DFT results

r2SCAN run on AlTaO4 [I41md] finished: NN Al–O separation = 1.88 angstrom, NN Ta–O separation = 1.92 angstrom
r2SCAN run on cubic Li2AuGa [F-43m, no. 216] finished: NN Li–Au separation = 2.67 angstrom, NN Li–Ga separation = 2.67 angstrom, nearest-neighbour Li–Li distance = 2.67 angstrom
r2SCAN+U+rVV10 run on orthorhombic Rb2TlMoBr6 [Pmmn, no. 59] finished: NN Mo–Br separation = 2.61 angstrom, NN Tl–Br separation = 3.13 angstrom, NN Rb–Br separation = 3.48 angstrom
r2SCAN run on monoclinic Li2PmYS4 [P2/m, no. 10] finished: NN Li–S separation = 2.73 angstrom, NN Y–S separation = 2.74 angstrom, NN Pm–S separation = 2.80 angstrom
r2SCAN run on Mg7Ag2Au2 [Imm2] finished: NN Mg–Au separation = 2.73 angstrom, NN Mg–Ag separation = 2.76 angstrom
r2SCAN run on monoclinic CaAuInAl [C2/m, no. 12] finished: NN Au–Al separation = 2.63 angstrom, NN Au–In separation = 2.88 angstrom, NN Ca–Au separation = 3.02 angstrom
r2SCAN run on orthorhombic LaPdAg [Pnma, no. 62] finished: NN Pd–Ag separation = 2.86 angstrom, NN La–Pd separation = 3.05 angstrom
r2SCAN run on YPd2Ga3 [Cmcm] finished: NN Pd–Ga separation = 2.50 angstrom, nearest-neighbour Ga–Ga distance = 2.52 angstrom, NN Y–Ga separation = 2.97 angstrom